First-principles data

| Crystal | Symmetry | System | Functional | Binding energy relative to the Fermi level [eV] | Core-electron binding energy shift (ΔCEBE) [eV] | Core-level binding energy shift due to initial-state effects [eV] | Final-state contribution to the core-level shift [eV] |
|---|---|---|---|---|---|---|---|
| LaPdGa6 | P4/mmm | Pd 3d core level, reference: palladium, in space group 225 | r2SCAN meta-GGA | 337.17 | 2.09 | 1.34 | 0.75 |